DFT results

When Ru [Fm-3m, #225] is calculated with LDA, the DOS near E_F (about ±0.4 eV) is 1.021 states/eV per atom.

When ZrNbTi2O8 [C222, #21] is calculated with PBE (remark: doubtful: the average over energy may be far from the value at the Fermi level itself, and can even change the other way), the DOS near E_F (about ±0.4 eV) is 0.351 states/eV per atom.

We ran WC on HfZrTi2Ge4Si4 [C222, #21] and found that its DOS near E_F (about ±0.4 eV) is 0.363 states/eV per atom.

We ran PBEsol on CdCoO2 [Pmc21] (spins ferromagnetic) (remark: doubtful) and found that its DOS near E_F (about ±0.4 eV) is 0.569 states/eV per atom.

When In2PI [P3m1, #156] (at a pressure of 3 GPa) is calculated with PBE+D3(BJ), the DOS near E_F (about ±0.4 eV) is 0.224 states/eV per atom.

We ran PBE+D3(BJ) on WMo2ReS8 [P-6m2] (+1% uniaxial strain along [11-20]) and found that its DOS near E_F (about ±0.4 eV) is 0.259 states/eV per atom, its energy relative to the unstrained structure is 0.895 meV per atom and its uniaxial normal stress (compression negative) is 1.690 GPa.

When TiHfCN [Pm, #6] (+0.8% uniaxial strain parallel to [001]) is calculated with PBEsol, the DOS near E_F (about ±0.4 eV) is 0.295 states/eV per atom, the energy relative to the unstrained structure is 0.953 meV per atom and the uniaxial normal stress (compression negative) is 3.818 GPa.

We ran PBE on TiTaMoAl9 [Fmm2] and found that its DOS near E_F (about ±0.4 eV) is 0.261 states/eV per atom.

We ran r2SCAN on TiCrO4 [Pmn2_1, #31] and found that its DOS near E_F (about ±0.4 eV) is 0.158 states/eV per atom, its spin polarization near the Fermi level is 100 % and its max. atomic spin moment m_s is 1.755 μB.

When CrZrHfN3 [P3m1, #156] is calculated with PBEsol, the DOS near E_F (about ±0.4 eV) is 0.287 states/eV per atom and the max. atomic spin moment m_s is 1.832 μB.

When SnSi11 [C222, #21] (at a pressure of 6 GPa) is calculated with WC, the DOS near E_F (about ±0.4 eV) is 0.356 states/eV per atom.

When Ba2Mn2Sb2O [P6_3/mmc, #194] (+2% (0001) biaxial strain) is calculated with PBEsol, the DOS near E_F (about ±0.4 eV) is 0.461 states/eV per atom, the spin polarization near the Fermi level is -44.14 %, the max. atomic spin moment m_s is 4.077 μB, the energy relative to the unstrained structure is 6.334 meV per atom and the mean in-plane stress (negative in compression) is 1.947 GPa.

When BaAl2Si2 [Pnma] (-2.25% biaxial strain in the (001) plane) is calculated with PBE, the DOS near E_F (about ±0.4 eV) is 0.142 states/eV per atom.

When LiNb4O5F [P4/mmm, #123] is calculated with SCAN, the DOS near E_F (about ±0.4 eV) is 0.201 states/eV per atom.

We ran r2SCAN on Ga7AsSb6 [R3m, #160] (remark: doubtful) and found that its DOS near E_F (about ±0.4 eV) is 0.024 states/eV per atom.

We ran PBEsol on ZrWMo4N6 [P3m1] (-3% uniaxial strain along [1-100]) and found that its DOS near E_F (about ±0.4 eV) is 0.416 states/eV per atom, its energy relative to the unstrained structure is 14.51 meV per atom and its uniaxial normal stress (compression negative) is -15.20 GPa.